DFT results

1. RuO$_{4}$ (No. 218): G₀W₀@r2SCAN theoretical minimum direct gap minus fundamental gap from G0W0, excluding exciton binding 0.00 eV